First-principles data

Compound & Space group & Method & Result \\
\hline
Ta4CrRu3 & P4/mmm & r²SCAN & permittivity at 633 nm (ε1) 8.1; permittivity at 633 nm (ε2) 26 \\
La4GeBiN & Cmcm & r2SCAN+rVV10 & plasma frequency 2.16 eV; rms Fermi velocity 3.26 ×10⁵ m/s; resistivity times mean free path 36.6 ×10⁻¹⁶ Ω m²; lowest plasma frequency 1.55 eV; highest plasma frequency 2.47 eV; resistivity times mean free path along best axis 29.8 ×10⁻¹⁶ Ω m² \\
tetragonal nickel aluminum chromium oxide NiAlCrO4 & P41 & r²SCAN & mean spins with what they induce (Ni) 1.92 μB; mean spins with what they induce (Cr) 2.92 μB \\
19H-SiC & P3m1 & r²SCAN & elastic constant (C11) 525 GPa; elastic constant (C12) 109 GPa; elastic constant (C13) 51.3 GPa; elastic constant (C33) 575 GPa; elastic constant (C44) 173 GPa; elastic constant (C14) 8.7 GPa \\
triclinic C32H28N2O6S2 & P-1 & r2SCAN+rVV10 & electron density of states mass 7.8 m_e; effective density of conduction states at 300 K 5.5e+20 per cm³; distance to the next conduction band 0.09 eV; hole mass 5.1 m_e; hole density of states mass 6.3 m_e; effective density of valence states at 300 K 4e+20 per cm³ \\
monoclinic indium thorium tin telluride In2ThSnTe4 & P2/m & r2SCAN+rVV10 & field gradient Vzz (Th) -9.22 ×10²¹ V/m²; field gradient's asymmetry (Th) 0.44; quadrupole coupling size (Th) 694 MHz; highest NQR line (Th) 201 MHz; field gradient Vzz (Sn) 4.36 ×10²¹ V/m²; field gradient's asymmetry (Sn) 0.17 \\
monoclinic manganese indium zirconium selenide MnIn2Zr2Se6 & C2/m & r2SCAN+rVV10 & elastic constant (C46) 7.7 GPa \\
hexagonal lutetium iron antimonide Lu6FeSb2 & P-62m & r²SCAN & interband ε2 (0.5 eV) 42; interband ε2 (0.75 eV) 32; interband ε2 (1 eV) 27; interband ε2 (1.25 eV) 24; interband ε2 (1.5 eV) 22; interband ε2 (2 eV) 13 \\